First-principles data

[v2-sregTM] Hf-Mn-Sn compound HfMn6Sn6 (P6/mmm), (10-11) slab, 12.2 Å film: magnetization M = 1.1 μB per atom